Simulation summary

WC run on TlIn4I5(1 0 0) slab in Immm, no. 71, d_slab = 4.8 Å finished: ionization energy = 5.17 eV
HSE06 run on Cu2MnSiS4 in I-42m, no. 121, neutral vacancy on the manganese sublattice (V_Mn), 32-atom cell, chemical potentials of the pure elements (remark: doubtful: it includes the strain energy of another functional's geometry) finished: formation energy = 3.79 eV